| crystal | symmetry | method | formation energy per atom [eV/atom] |
|---|---|---|---|
| Li5Se | P-62m | MACE-MPA-0 (machine-learned potential) | -0.47 |